hydroxylated alpha-phase Al2O3 (0001) with 15.3 × 10¹⁴ bridging OH groups per cm², Al atom (in C4H10AlO4; bonded to O and C, and to 3 O of the surface) of the adsorbed product of the step O-AlMe(OiPr)* + O3 → O-AlMe(OCMe2-OOOH)* (earlier: AlMe2(OiPr) monomer binds at O-H and loses Me as CH4), adsorbate coverage of 0.73 per nm²; PBEsol ΔSCF on r²SCAN+rVV10 geometries (remark: its lab check passed, but had no case like this; the product may have lower forms); binding energy offset of the aluminum 2p3/2 photoemission peak from the substrate's own peak 0.19 eV